Task: estimate the r²SCAN result for rhombohedral La3YIr8 (R3m, #160).
Answer: number of electrons in occupied 5d states per Ir atom 7.9 and iridium 5d band centre (filled states only, Fermi level at zero) -2.78 eV

Q: What does r²SCAN+U+rVV10 give for monoclinic MoP5O15 (P21/m, #11)?
A: The number of electrons in occupied 4d states per Mo atom is 3.7, the VBM-referenced center of mass of the occupied Mo 4d partial DOS is -3.77 eV, the number of electrons in occupied 3p states per P atom is 1.1, the VBM-referenced center of mass of the occupied P 3p partial DOS is -6.44 eV, the number of electrons in occupied 2p states per O atom is 4.8 and the VBM-referenced center of mass of the occupied O 2p partial DOS is -3.86 eV.

Task: estimate the r²SCAN+rVV10 result for trigonal CrTeBr (P3m1, #156).
Answer: number of electrons in occupied 4p states per Br atom 5.4 and VBM-referenced center of mass of the occupied Br 4p partial DOS -4.02 eV

Q: What does r²SCAN give for monoclinic Y6CO3N2 (C2/m, #12)?
A: The number of electrons in occupied 4d states per Y atom is 1.6, the yttrium 4d band centre (filled states only, Fermi level at zero) is -3.88 eV, the number of electrons in occupied 2p states per C atom is 3.4, the carbon 2p band centre (filled states only, Fermi level at zero) is -2.45 eV, the number of electrons in occupied 2p states per O atom is 4.9 and the oxygen 2p band centre (filled states only, Fermi level at zero) is -6.04 eV.

Q: What does r²SCAN give for Y2RuGa8 (P4/mmm)?
A: The number of electrons in occupied 4d states per Y atom is 2.5, the yttrium 4d band centre (filled states only, Fermi level at zero) is -2.71 eV, the number of electrons in occupied 4d states per Ru atom is 7.5, the ruthenium 4d band centre (filled states only, Fermi level at zero) is -2.43 eV, the number of electrons in occupied 4s states per Ga atom is 1.1 and the gallium 4s band centre (filled states only, Fermi level at zero) is -6.34 eV.

Q: What does r²SCAN give for hexagonal La3ZnGa3Ge2 (P-62m, #189)?
A: The number of electrons in occupied 4p states per Ge atom is 2.7 and the germanium 4p band centre (filled states only, Fermi level at zero) is -2.18 eV.

Q: What does r²SCAN give for triclinic Rb4SnO4 (P-1, #2)?
A: The number of electrons in occupied 2p states per O atom is 5.2 and the VBM-referenced center of mass of the occupied O 2p partial DOS is -0.78 eV.

Task: estimate the r²SCAN result for hexagonal Ca3AgGa3Sn2 (P-62m, #189).
Answer: number of electrons in occupied 5s states per Sn atom 1.5, tin 5s band centre (filled states only, Fermi level at zero) -7.38 eV, number of electrons in occupied 5p states per Sn atom 3.4 and tin 5p band centre (filled states only, Fermi level at zero) -2.18 eV

Task: estimate the r²SCAN+rVV10 result for K3PrBi2Se6 (C2/m).
Answer: number of electrons in occupied 3p states per K atom 6.0, VBM-referenced center of mass of the occupied K 3p partial DOS -13.11 eV, number of electrons in occupied 5d states per Pr atom 1.8, number of electrons in occupied 6s states per Bi atom 2.0, VBM-referenced center of mass of the occupied Bi 6s partial DOS -9.68 eV and number of electrons in occupied 6p states per Bi atom 2.2

Q: What does r²SCAN give for trigonal RbLiHgF6 (P312, #149)?
A: The number of electrons in occupied 4p states per Rb atom is 6.0, the VBM-referenced center of mass of the occupied Rb 4p partial DOS is -6.85 eV, the number of electrons in occupied 5d states per Hg atom is 9.3, the VBM-referenced center of mass of the occupied Hg 5d partial DOS is -5.43 eV, the number of electrons in occupied 2p states per F atom is 5.6 and the VBM-referenced center of mass of the occupied F 2p partial DOS is -1.76 eV.

Q: What does r²SCAN give for trigonal NbVSnC (P-3m1, #164)?
A: The number of electrons in occupied 4d states per Nb atom is 4.2, the niobium 4d band centre (filled states only, Fermi level at zero) is -3.36 eV, the number of electrons in occupied 3d states per V atom is 3.9, the vanadium 3d band centre (filled states only, Fermi level at zero) is -2.51 eV, the number of electrons in occupied 5s states per Sn atom is 1.4 and the tin 5s band centre (filled states only, Fermi level at zero) is -7.92 eV.

Q: What does r²SCAN give for trigonal Co2Ni7 (P-31m, #162)?
A: The number of electrons in occupied 3d states per Co atom is 7.7, the cobalt 3d band centre (filled states only, Fermi level at zero) is -2.94 eV, the number of electrons in occupied 3d states per Ni atom is 8.8 and the nickel 3d band centre (filled states only, Fermi level at zero) is -2.42 eV.

Task: estimate the r²SCAN result for orthorhombic Na3WO4F (Pnma, #62).
Answer: number of electrons in occupied 5d states per W atom 3.2, VBM-referenced center of mass of the occupied W 5d partial DOS -3.04 eV, number of electrons in occupied 2p states per O atom 4.9, VBM-referenced center of mass of the occupied O 2p partial DOS -1.47 eV, number of electrons in occupied 2p states per F atom 5.8 and VBM-referenced center of mass of the occupied F 2p partial DOS -0.88 eV

Q: What does r²SCAN give for tetragonal Nb5VSn2 (P-4m2, #115)?
A: The number of electrons in occupied 5p states per Sn atom is 2.9 and the tin 5p band centre (filled states only, Fermi level at zero) is -3.25 eV.

Q: What does r²SCAN+rVV10 give for orthorhombic Li2AgBr2Cl (Cmc21, #36)?
A: The number of electrons in occupied 4d states per Ag atom is 9.9, the VBM-referenced center of mass of the occupied Ag 4d partial DOS is -1.44 eV, the number of electrons in occupied 4p states per Br atom is 5.7, the VBM-referenced center of mass of the occupied Br 4p partial DOS is -1.77 eV, the number of electrons in occupied 3p states per Cl atom is 5.7 and the VBM-referenced center of mass of the occupied Cl 3p partial DOS is -2.55 eV.

Q: What does r²SCAN+rVV10 give for orthorhombic Ba7Al4Sb9 (Pmmn, #59)?
A: The number of electrons in occupied 5p states per Ba atom is 6.0, the barium 5p band centre (filled states only, Fermi level at zero) is -13.95 eV, the number of electrons in occupied 3p states per Al atom is 2.1, the number of electrons in occupied 5s states per Sb atom is 1.6, the antimony 5s band centre (filled states only, Fermi level at zero) is -8.96 eV and the number of electrons in occupied 5p states per Sb atom is 4.3.

Q: What does r²SCAN+U give for Pb2Cu7(AsO4)6 (P-1)?
A: The number of electrons in occupied 4s states per As atom is 0.5, the VBM-referenced center of mass of the occupied As 4s partial DOS is -9.00 eV, the number of electrons in occupied 4p states per As atom is 1.2, the VBM-referenced center of mass of the occupied As 4p partial DOS is -5.15 eV, the number of electrons in occupied 2p states per O atom is 5.0 and the VBM-referenced center of mass of the occupied O 2p partial DOS is -2.99 eV.

Task: estimate the r²SCAN result for orthorhombic MnPd5Cu6 (Immm, #71).
Answer: number of electrons in occupied 3d states per Mn atom 5.4, manganese 3d band centre (filled states only, Fermi level at zero) -3.30 eV, number of electrons in occupied 4d states per Pd atom 9.5, palladium 4d band centre (filled states only, Fermi level at zero) -2.78 eV, number of electrons in occupied 3d states per Cu atom 9.8 and copper 3d band centre (filled states only, Fermi level at zero) -2.39 eV

Q: What does r²SCAN give for tetragonal Sc3Pd4Sn (P4/mmm, #123)?
A: The number of electrons in occupied 3d states per Sc atom is 1.7, the scandium 3d band centre (filled states only, Fermi level at zero) is -2.57 eV, the number of electrons in occupied 4d states per Pd atom is 9.3, the palladium 4d band centre (filled states only, Fermi level at zero) is -3.63 eV, the number of electrons in occupied 5s states per Sn atom is 1.4 and the tin 5s band centre (filled states only, Fermi level at zero) is -8.00 eV.

Task: estimate the r²SCAN result for rhombohedral K4Ru(NO2)6 (potassium hexanitroruthenate(II)) (R-3, #148).
Answer: number of electrons in occupied 3p states per K atom 6.0, VBM-referenced center of mass of the occupied K 3p partial DOS -12.04 eV, number of electrons in occupied 4d states per Ru atom 6.8, VBM-referenced center of mass of the occupied Ru 4d partial DOS -1.15 eV, number of electrons in occupied 2p states per N atom 2.5 and VBM-referenced center of mass of the occupied N 2p partial DOS -7.05 eV

Task: estimate the r²SCAN result for V6Au2CN (P4/mmm).
Answer: number of electrons in occupied 2p states per N atom 4.2 and nitrogen 2p band centre (filled states only, Fermi level at zero) -6.08 eV

Task: estimate the r²SCAN result for La2UN4 (Pbam).
Answer: number of electrons in occupied 5d states per La atom 1.5, VBM-referenced center of mass of the occupied La 5d partial DOS -2.14 eV, number of electrons in occupied 4f states per La atom 0.2, VBM-referenced center of mass of the occupied La 4f partial DOS -1.53 eV, number of electrons in occupied 6d states per U atom 2.0 and VBM-referenced center of mass of the occupied U 6d partial DOS -2.64 eV

Q: What does r²SCAN+rVV10 give for Rb2GeSe3 (C2/m)?
A: The number of electrons in occupied 4p states per Rb atom is 6.0, the VBM-referenced center of mass of the occupied Rb 4p partial DOS is -10.27 eV, the number of electrons in occupied 4s states per Ge atom is 1.3, the VBM-referenced center of mass of the occupied Ge 4s partial DOS is -9.15 eV, the number of electrons in occupied 4p states per Ge atom is 2.3 and the number of electrons in occupied 4p states per Se atom is 4.8.

Task: estimate the r²SCAN result for Co2CrTe6 (R3).
Answer: number of electrons in occupied 5p states per Te atom 4.2 and tellurium 5p band centre (filled states only, Fermi level at zero) -3.20 eV

Task: estimate the r²SCAN+rVV10 result for triclinic C10H11Cl4CuN3 (P-1, #2).
Answer: number of electrons in occupied 3d states per Cu atom 9.3, VBM-referenced center of mass of the occupied Cu 3d partial DOS -1.93 eV, number of electrons in occupied 2p states per C atom 2.6, VBM-referenced center of mass of the occupied C 2p partial DOS -5.31 eV, number of electrons in occupied 2p states per N atom 3.3 and VBM-referenced center of mass of the occupied N 2p partial DOS -6.65 eV

Task: estimate the r²SCAN result for tetragonal V5Cr4 (I4/mmm, #139).
Answer: number of electrons in occupied 3d states per V atom 3.9, vanadium 3d band centre (filled states only, Fermi level at zero) -1.53 eV, number of electrons in occupied 3d states per Cr atom 5.2 and chromium 3d band centre (filled states only, Fermi level at zero) -1.71 eV

Task: estimate the r²SCAN result for orthorhombic Mn2Pd3Pt3 (Pmmm, #47).
Answer: number of electrons in occupied 3d states per Mn atom 5.4, manganese 3d band centre (filled states only, Fermi level at zero) -2.99 eV, number of electrons in occupied 4d states per Pd atom 9.3, palladium 4d band centre (filled states only, Fermi level at zero) -2.99 eV, number of electrons in occupied 5d states per Pt atom 9.1 and platinum 5d band centre (filled states only, Fermi level at zero) -3.17 eV

Task: estimate the r²SCAN+U result for triclinic Ca5Cu2Ir2O12 (P1, #1).
Answer: number of electrons in occupied 3d states per Cu atom 9.2, VBM-referenced center of mass of the occupied Cu 3d partial DOS -4.36 eV, number of electrons in occupied 5d states per Ir atom 6.4, VBM-referenced center of mass of the occupied Ir 5d partial DOS -4.53 eV, number of electrons in occupied 2p states per O atom 5.1 and VBM-referenced center of mass of the occupied O 2p partial DOS -3.49 eV

Q: What does r²SCAN give for hexagonal YCu6Ga4 (P-6m2, #187)?
A: The number of electrons in occupied 4p states per Ga atom is 2.6 and the gallium 4p band centre (filled states only, Fermi level at zero) is -3.42 eV.

Task: estimate the r²SCAN+U result for trigonal NaTlUF6 (P-31c, #163).
Answer: number of electrons in occupied 6s states per Tl atom 1.9, VBM-referenced center of mass of the occupied Tl 6s partial DOS -3.87 eV, number of electrons in occupied 6p states per Tl atom 0.3, VBM-referenced center of mass of the occupied Tl 6p partial DOS -5.31 eV, number of electrons in occupied 6d states per U atom 1.2 and VBM-referenced center of mass of the occupied U 6d partial DOS -5.73 eV

Q: What does r²SCAN+U give for tetragonal Li2CdNpF8 (I-4, #82)?
A: The number of electrons in occupied 4d states per Cd atom is 10, the VBM-referenced center of mass of the occupied Cd 4d partial DOS is -6.17 eV, the number of electrons in occupied 6d states per Np atom is 1.2, the VBM-referenced center of mass of the occupied Np 6d partial DOS is -4.34 eV, the number of electrons in occupied 5f states per Np atom is 3.5 and the VBM-referenced center of mass of the occupied Np 5f partial DOS is -0.75 eV.

Task: estimate the r²SCAN+rVV10 result for orthorhombic C10H18N4O3 (Cmcm, #63).
Answer: number of electrons in occupied 2p states per N atom 3.3 and VBM-referenced center of mass of the occupied N 2p partial DOS -3.88 eV